With r2SCAN meta-GGA, we obtain for orthorhombic Ca3In2O6 in Pmc21 an avg. Bader vol. (Ca) of 11.5 Å³, an avg. Bader vol. (In) of 12.2 Å³ and an avg. Bader vol. (O) of 14.5 Å³.
Calculations on CaPdPb in Pnma with r2SCAN meta-GGA yield an orbital-resolved DOS at EF for Ca 3d (eV⁻¹ per Ca atom) of 0.30, an orbital-resolved DOS at EF for Pd 4d (eV⁻¹ per Pd atom) of 0.19, an orbital-resolved DOS at EF for Pb 6s (eV⁻¹ per Pb atom) of 0.038 and an orbital-resolved DOS at EF for Pb 6p (eV⁻¹ per Pb atom) of 0.62.